First-principles data

r²SCAN+rVV10 predicts that the Pd_Ni defect (4-fold site) in orthorhombic Ca2Ni3GaSi4 (space group C222, No. 21) (1 of 9 replaced) has a ΔE_sub of -0.64 eV. optB88-vdW predicts that Ti substituting for Mo in Mo3Ir (space group Pm-3n) (1 in 24) (remark: doubtful: it includes the strain energy of another functional's geometry) has a ΔE_sub of -1.21 eV. optB88-vdW gives Zn substituting for Nb (5-fold site) in gamma-Nb4N3 (space group I4/mmm) (1 in 20) (remark: doubtful: it includes the strain energy of another functional's geometry) a ΔE_sub of 2.12 eV. MS0 predicts that the Sc_Ca defect in tetragonal ordered Sr0.5Ca0.5RhGe (space group P4mm, No. 99) (1 of 4 replaced) (remark: doubtful: it includes the strain energy of another functional's geometry) has a ΔE_sub of -0.30 eV. DFT-HSE06 gives the Cd_Zn defect (12-fold site) in tetragonal BaZn6Si2 (space group P4/mmm, No. 123) (1 of 24 replaced) a ΔE_sub of -0.03 eV. DFT-HSE06 predicts that the Ag_Sn defect in ilmenite zinc tin trioxide (1 of 8 replaced) (remark: doubtful: it includes the strain energy of another functional's geometry) has a ΔE_sub of 7.69 eV. DFT-HSE06 predicts that the Na_Zr defect in cubic ZrRu3C (space group Pm-3m, No. 221) (1 of 8 replaced) has a ΔE_sub of 3.97 eV. DFT-PBEsol predicts that the O_N defect (site 3 of 5) in orthorhombic Hf3Zr3CN5 (space group Pmm2, No. 25) (1 of 10 replaced) has a ΔE_sub of -1.48 eV. DFT (LDA) gives the Zr_Pd defect in cubic PdAl (space group P2_13, No. 198) (1 of 16 replaced) (remark: doubtful: it includes the strain energy of another functional's geometry) a ΔE_sub of 2.43 eV. DFT-HSE06 predicts that Cu substituting for Zn in Mg2Cd2ZnS5 (space group Cm) (1 in 5) has a ΔE_sub of 1.99 eV. optB86b-vdW predicts that the In_Zn defect (3-fold site) in rhombohedral MgZn2WO6 (space group R3, No. 146) (1 of 8 replaced) (remark: doubtful: it includes the strain energy of another functional's geometry) has a ΔE_sub of 0.93 eV. DFT-r2SCAN gives the P_Sb defect (site 4 of 4) in rhombohedral ordered In0.75Al0.25Sb (space group R3m, No. 160) (1 of 16 replaced) a ΔE_sub of -0.05 eV. DFT-PBEsol predicts that Cd substituting for Al in Pd2CuAl4 (space group P4/mmm) (1 in 16) has a ΔE_sub of 0.88 eV. DFT-r2SCAN predicts that the P_As defect (site 5 of 7) in monoclinic InGa6As7 (space group Cm, No. 8) (1 of 21 replaced) has a ΔE_sub of -0.05 eV. r²SCAN+rVV10 predicts that the Li_Zn defect in rhombohedral ZnMn3O7 (space group R-3, No. 148) (1 of 4 replaced) (remark: not the ground state; doubtful: it includes the strain energy of another functional's geometry) has a ΔE_sub of 0.63 eV. DFT-r2SCAN predicts that the Si_Ge defect in orthorhombic MgAg2GeS4 (space group Pmn2_1, No. 31) (1 of 4 replaced) has a ΔE_sub of -1.05 eV.